{"compound": "CdGa₂", "space_group": "No. 139", "system": "on the lattice of InGa2", "method": "HSE06", "remark": "doubtful: it relaxed to a cell whose proportions differ from the given one's by over 8%", "theoretical band gap [eV]": 0.00}
{"compound": "W₃AgO₈", "space_group": "No. 12", "system": "on the lattice of Cr3AgO8", "method": "PBEsol", "reflectance at 589 nm [%]": 41.01, "refractive index at 589 nm": 0.871, "extinction coefficient at 589 nm": 1.551, "refractive index at 193 nm": 2.012, "extinction coefficient at 193 nm": 1.060}
{"compound": "Ag3SO4F", "space_group": "P-43m", "system": "-3.6% biaxial strain in the (001) plane", "method": "PBEsol", "theoretical smallest direct gap [eV]": 1.526}
{"compound": "ordered GaSe₀.₇₅S₀.₂₅", "space_group": "No. 8", "method": "rev-vdW-DF2", "hole mass (harmonic mean over directions) [m_e]": 0.247}
{"compound": "Hf₂Zn₃Al₃", "space_group": "No. 47", "method": "PET-MAD-S 1.6 (machine-learned potential)", "bulk modulus [GPa]": 99}
{"compound": "AgCu₅P", "space_group": "No. 123", "method": "vdW-DF2", "volume [Å³/atom]": 15.2}
{"compound": "NiMo₅", "space_group": "No. 65", "method": "SevenNet-l3i5 (machine-learned potential)", "remark": "without LO-TO splitting", "highest zone-center phonon frequency [cm-1]": 210}
{"compound": "SrPd₃Ge", "space_group": "No. 74", "method": "r2SCAN-L", "density of states within about 0.2 eV of the Fermi level [states/eV per atom]": 0.419}